Within RPBE ΔSCF on r²SCAN+rVV10 geometries, a surface Ti atom (bonded to H and 7 Si, and to C of the adsorbate; level with the adsorbate-free surface's top heavy atom) beside intact adsorbed SiMe3(NHSiMe3) on bare C54-TiSi2(001) (coverage 0.64 per nm²) (remark: its lab check passed, but had no case like this; the thin slab distorts; the surface is metastable, as it has a lower form; its calibration, in a metal, may not carry over; a bond of the surface opens) is found to have a Ti 2p3/2 core-level binding energy relative to E_F (calibrated against one experimental peak) of 453.91 eV.
Within RPBE ΔSCF on r²SCAN+rVV10 geometries, a surface Ti atom (bonded to 5 N, and to C of the adsorbate; 0.1 Å above the adsorbate-free surface's top heavy atom) beside intact adsorbed butanal on clean (100) surface of TiN (θ = 0.86 nm⁻²) (remark: its lab check passed, but had no case like this; its calibration, in a metal, may not carry over) is found to have a Ti 2p3/2 core-level binding energy relative to E_F (calibrated against one experimental peak) of 454.93 eV.
A Ti atom (bonded to 4 N at 1.90 to 2.22 Å and 2 O at 2.02 to 2.31 Å; 2.6 Å from the defect's centre; in the electrode's outer plane) at an N vacancy (in the electrode's outer plane) in a stack of monoclinic HfO2(010) slab contacted on both sides by TiN(001), with a surplus of 7.5 O atoms nm⁻² was studied in r²SCAN ΔSCF (remark: atoms' shifts narrowly missed their lab check; one small model of the interface; includes a wider rearrangement of the stack; atoms move off their sites), where its Ti 2p3/2 core-level binding energy referenced to E_F and calibrated against one experimental peak equals 456.01 eV and its Ti 2p XPS chemical shift from the mean line of the electrode interior in the defect-free stack equals 0.86 eV.
A surface Ti atom (bonded to 5 O, and to O of the adsorbate; 1.6 Å below the adsorbate-free surface's top heavy atom) beside intact adsorbed iPrOH on hydroxylated anatase TiO2(001), with 4.7 terminal OH per nm² (coverage 0.78 per nm²) was studied in r²SCAN ΔSCF on r²SCAN+rVV10 geometries (remark: the real surface's full reconstruction is left out; its calibration, in a metal, may not carry over; less sure for a transition metal in a compound), where its Ti 2p3/2 binding energy (referenced to the vacuum level of the adsorbate-free surface, calibrated to one measured line) equals 463.51 eV.